Computed values

According to r2SCAN on r2SCAN+rVV10 geometries, intact adsorbed BCl3 on bare Co(0001) (coverage 1.19 per nm²) (remark: at best metastable, as a reacted form is lower) has a work function Φ of the adsorbate/substrate system of 4.66 eV.